{"formula": "Ba-substituted m-phase Hf0.5Zr0.5O2 (P21/c) with a Ba cation fraction of 3.12% and a compensating O-vacancy fraction of 1.56%", "case": "Zr16Hf15BaO63 SQS supercell, one configuration, matched to the polar phase's (001) plane at -3% biaxial strain, own lowest-energy orientation", "xc": "r2SCAN+rVV10", "average Bader charge of Ba [e]": 1.52, "average Bader charge of Hf [e]": 2.71, "average Bader charge of Zr [e]": 2.67, "average Bader charge of O [e]": -1.35}
{"formula": "monoclinic (P21/c) HfO2 with Ba on 3.12% of the cation sites and compensating vacancies on 1.56% of the O sites", "case": "clamped to the polar phase's (111) plane at +1% biaxial strain, in its own lowest orientation, one quasi-random Hf31BaO63 cell", "xc": "r2SCAN+rVV10", "average Bader charge of Ba [e]": 1.52, "average Bader charge of Hf [e]": 2.71, "average Bader charge of O [e]": -1.36}